Simulation summary

When a Si$_\text{Al}$ center in Al$_{2}$Ti$_{5}$C$_{3}$ MAX phase (1 out of 8) is calculated with DFT (PBEsol), the substitution energy E$_{sub}$ is -0.56 eV.
We ran rSCAN on SnGeBi2Se5 (space group Cm) (remark: doubtful) and found that its harmonic average of the effective mass of holes over crystal directions is 0.371 m_e.
When a neutral Ti-on-Ge antisite in TiPdGe (space group P-6m2) (36-atom cell) is calculated with r2SCAN meta-GGA, the mean outward displacement of first-shell atoms from the defect site is -0.007 Å and the maximum host-atom displacement is 0.199 Å.
When a Hf$_\text{Mg}$ center in ringwoodite (magnesium orthosilicate) (1 out of 8) is calculated with r²SCAN+D3(BJ)-ATM, the substitution energy E$_{sub}$ is 3.43 eV.